First-principles data

Compound & Space group & System & Method & Remark & Result \\
\hline
HfZrO4 & P-1 & As on Zr's site, an ordered alloy, in the growth that favours it most, with chemical potentials relative to the elements of -0.76 eV for As and -8.04 eV for Zr & r2SCAN with HSE06 band edges & not checked against measurements & formation energy in the +1 charge state with the Fermi level at the valence band maximum -0.76 eV; formation energy in the 0 charge state with the Fermi level at the valence band maximum 1.81 eV; formation energy in the -1 charge state with the Fermi level at the valence band maximum 3.68 eV; ΔHf (EF = E_VBM + Eg/2) 0.99 eV \\
amorphous 5:1:6 indium-gallium-zinc oxide & - & In atom (bonded to 6 O; to 5 O without the defect; 3.89 Å from the defect) at interstitial H (charge +1; as a hydroxyl; nearest metals Zn at 2.5 Å, In at 2.6 Å, In at 2.7 Å, In at 3.1 Å and Ga at 3.2 Å) & LAK on r2SCAN geometries & such values missed their lab check, which had only other elements; a learned potential made the glass & indium-115 quadrupolar coupling C_Q 257 MHz \\
amorphous HfO2 surface bearing 6.7 OH groups per nm² & - & reaction O-H* + Hf(MeCp)2Me2 → O-Hf(MeCp)2Me* + CH4 (Hf(MeCp)2Me2 = dimethylbis(methylcyclopentadienyl)hafnium) at a full inhibitor layer of (dimethylamino)trimethylsilane (bound by SiMe3(NMe2) + H* → SiC3H9* + C2H7N; 2.5 per nm²), less one molecule per cell,, 1.19 nm² cell, gas at 10 Pa & transition-state theory on ωB97M-V//r2SCAN+rVV10 & not checked against measurements; one patch of a glass that a learned potential made; with estimated vibrations & Arrhenius activation energy referenced to the adsorbed state at 250 °C 1.41 eV; log k (base 10, k in s⁻¹) for the surface reaction from the adsorbed state at 250 °C -2.0; log10 of the reactive sticking probability at 250 °C -9.5 \\
clean (111) facet of Cu & - & reaction Zr(NMe2)4 → Zr(NMe2)3* + NMe2* (Zr(NMe2)4 = tetrakis(dimethylamido)zirconium) at a full inhibitor layer of butanethiol (bound by BuSH → C4H9S* + ½ H2; 6.1 per nm²), less one molecule per cell,, 1.48 nm² cell & r2SCAN+rVV10 & a surface atom is drawn up, over an unknown barrier; an unconfirmed saddle & q_Bader of the reacting Cu atom at the transition state 0.54 e; q_Bader of the reacting Zr atom at the transition state 2.22 e; q_Bader of the reacting N atom at the transition state -1.15 e \\
pristine TiN(100) & - & surface Ti atom (bonded to 5 N, and to F of the adsorbate; level with the adsorbate-free surface's top heavy atom; one of 4 alike) beside intact adsorbed MoF6, coverage 0.86 per nm² & r2SCAN ΔSCF on r2SCAN+rVV10 geometries & its lab check passed, but had no case like this; its calibration, in a metal, may not carry over & binding energy Eb of the titanium 2p3/2 level with respect to the Fermi energy after calibration to one experimental line 454.97 eV \\
bixbyite indium(III) oxide & Ia-3, #206 & S-on-O substitution, charge +1, spin 1/2, about C1 symmetry, nucleus: In with 6 O at 2.11 to 2.33 Å, 4.58 Å from the atom with the most spin & hybrid DFT (HSE06) & this charge is never the stable one; the isotropic part lacks core polarization & A_iso(¹¹⁵In) -102 MHz; axial hyperfine parameter b for indium-115 (with A∥ = a + 2b) 5.72 MHz \\
amorphous SiO2 surface bearing 4.1 OH groups per nm² & - & reaction O-H* + Hf(MeCp)2Me(OMe) → O-Hf(MeCp)2Me* + MeOH (Hf(MeCp)2Me(OMe) = methoxo(methyl)bis(methylcyclopentadienyl)hafnium) at a full inhibitor layer of acetic acid (bound by AcOH + OH* → C2H3O2* + H2O; 3.4 per nm²), 1.45 nm² cell & HSE06-D3(BJ)//r2SCAN+rVV10 & not checked against measurements; a spectator ligand has slipped on or left its metal; from a constrained structure, not a true saddle; one patch of a glass that a learned potential made; the slab has a lower form & apparent barrier (transition state vs. separated reactants) 1.22 eV; activation barrier from the adsorbed state 2.14 eV; change in transition-state energy on inhibition, inhibited minus uninhibited, most favourable site on each surface 2.17 eV \\
amorphous 2:1:2 indium-gallium-zinc oxide & - & Ga atom (bonded to 4 O; to 5 O without the defect; 3.04 Å from the defect) at interstitial H (charge -1; as a hydroxyl; nearest metals Zn at 2.5 Å, In at 2.7 Å, Ga at 2.7 Å, Ga at 2.9 Å and Ga at 3.0 Å) & DFT (r2SCAN) & not checked against measurements; a learned potential made the glass; it may ionize in a larger cell; metals trap two of the electrons, and in HSE06 such forms are almost never as stable as charge +1; includes a lasting rearrangement of the glass; without the cell's charged background, about 0.2 eV higher per unit of positive charge; with the core hole its sign may differ & Ga 1s XPS binding energy shift (initial-state approximation) referenced to the mean of all Ga sites in the defect-free film 0.72 eV; change in the atom's initial-state Ga 1s binding energy on introducing the defect 0.52 eV \\
layered hexagonal phase of GaN with an yttrium cation fraction of 33.3%, constrained to stay flat & - & clamped to the wurtzite phase's (0001) plane at -2% biaxial strain, one quasi-random Ga32Y16N48 cell & r2SCAN+rVV10 & - & average Bader charge of Ga 1.59 e; average Bader charge of Y 1.99 e; average Bader charge of N -1.73 e \\
the gas-phase dissociative ionization e⁻ + HfH(NMe2) → HfH⁺ + NMe2 + 2 e⁻ & - & - & CCSD(T)//ωB97X-D3(BJ) & not checked against measurements; the spin-orbit correction may lower a closed shell slightly too much & thermochemical threshold at 0 K 11.03 eV \\
SiH3OC(CH3)(CHC(CH3)(O)) adsorbate on the Si-terminated IrSi(011) slab (bulk lattice constants b < a < c) & - & - & rev-vdW-DF2 & a lower, chelated state may have been missed & nearest surface Ir distance from adsorbate C 2.25 Å; nearest surface Si distance from adsorbate O 1.71 Å; nearest surface Si distance from adsorbate C 2.18 Å; maximum C–C bond distance in the adsorbate 1.52 Å; largest C-O bond length inside the adsorbate 1.44 Å; O–Si bond distance in the adsorbate 1.69 Å \\
amorphous phase of InGaZnO4 (3 K/ps quench) & - & Zn atom (bonded to 4 O at 1.86 to 2.05 Å), defect-free, quenched sample 7 & HSE06 on r2SCAN geometries & such values missed their lab check; a learned potential made the glass & C_Q (e²qQ/h) of ⁶⁷Zn -22.4 MHz \\
the gas-phase dissociative ionization e⁻ + CaH → Ca + H⁺ + 2 e⁻ & - & - & B2GP-PLYP-D3(BJ)//ωB97X-D3(BJ) & not checked against measurements & thermochemical threshold at 0 K 15.13 eV \\
layered hexagonal (held flat) GaN with Sc on 41.7% of the cation sites, with the dopants filling adjacent basal planes in turn & - & stress-free, Ga28Sc20N48 cell & DFT (PBEsol) & the same calculation in HSE06 missed its lab check & calculated band gap Eg (counting any defect levels) 1.87 eV \\
beryllium- and hafnium-codoped wurtzite GaN, with 12.5% and 12.5% of cation sites occupied, respectively & - & stress-free, one quasi-random Ga36Be6Hf6N48 cell & r2SCAN+rVV10 & - & ECN of Ga 4.0; mean bond length at Ga sites 1.948 Å; ECN of Hf 4.0; mean bond length at Hf sites 2.034 Å; ECN of Be 3.9; mean bond length at Be sites 1.823 Å \\
[Si(C2H5O2)(OH)3] species in an aqueous medium & - & tetrahedral, singlet, ligand bound by 1 alcohol O, protonated at alcohol O; ligand, in any protonation state: ethylene glycol & ωB97M-V/SMD//B3LYP-D4 with no outer waters & - & Wiberg bond order from Si to the ligand's alcohol O 0.73; lowest Si–OH Wiberg bond index 0.75; max Wiberg BO for Si–hydroxo bonds 0.76 \\